Computed values

Mg2BaO3 in Immm, 2 GPa
functional: DFT (r2SCAN)
maximum distance from Mg to its first-shell neighbors: 2.089 angstrom
ΔV/V0: -1.617 %

ordered MgS0.6Se0.4 in Cm, (001) plane strained biaxially by -1.2%
functional: DFT (r2SCAN)
maximum distance from Mg to its first-shell neighbors: 2.563 angstrom
strain along the (001) plane normal: 1.412 %

Mg2V2O7 in P-1, +0.8% uniaxial strain along [100]
functional: DFT (r2SCAN)
maximum distance from Mg to its first-shell neighbors: 2.288 angstrom
mean strain normal to the load axis: -0.322 %

orthorhombic magnesium silicon nitride in Pna2_1, (100) plane strained biaxially by +2.25%
functional: DFT (r2SCAN)
maximum distance from Mg to its first-shell neighbors: 2.163 angstrom
strain along the (100) plane normal: -1.458 %

Mg5CaSe6 in C2/m, 8 GPa
functional: DFT (r2SCAN)
maximum distance from Mg to its first-shell neighbors: 2.701 angstrom
ΔV/V0: -9.788 %

Mg2Hf2AsP3 in Pm, at 1.5 GPa
functional: DFT (r2SCAN)
maximum distance from Mg to its first-shell neighbors: 2.701 angstrom
ΔV/V0: -1.570 %

magnesium orthosilicate (Mg2SiO4) in Cmc2_1, (001) plane strained biaxially by +1.2%
functional: DFT (r2SCAN)
maximum distance from Mg to its first-shell neighbors: 2.120 angstrom
strain along the (001) plane normal: -0.631 %

Ga3Mg6Si2Ge in C2, (001) plane strained biaxially by -0.8%
functional: DFT (r2SCAN)
maximum distance from Mg to its first-shell neighbors: 2.936 angstrom
strain along the (001) plane normal: 0.470 %

NiPt2Mg in Cmmm
functional: DFT (r2SCAN)
maximum distance from Mg to its first-shell neighbors: 2.821 angstrom

Ga3Ir3TiHf2Mg3 in Imm2
functional: DFT (r2SCAN)
maximum distance from Mg to its first-shell neighbors: 3.360 angstrom

MgCd2ZnSO3 in Pm, +0.8% uniaxial strain along [010]
functional: hybrid DFT (HSE06)
maximum distance from Mg to its first-shell neighbors: 2.084 angstrom
mean strain normal to the load axis: -0.273 %